Calculated properties

MgCu4P3 (P4/mmm) by r²SCAN -> maximum ρλ over the transport axes 23.4 ×10⁻¹⁶ Ω m²
orthorhombic Ba4AsPO (Cmcm) by r2SCAN+rVV10 -> principal component of the electric field gradient at the arsenic site -6.82 ×10²¹ V/m², ηQ(As) 0.16, absolute value of the nuclear quadrupole coupling constant of arsenic 51.3 MHz, position of the highest-frequency peak in the arsenic NQR spectrum 25.8 MHz, principal component of the electric field gradient at the phosphorus site -3.00 ×10²¹ V/m², ηQ(P) 0.16